First-principles data

Cs2Ag12Te7 (P-3)
functional: r²SCAN+rVV10
volume: 26.1 Å^3/atom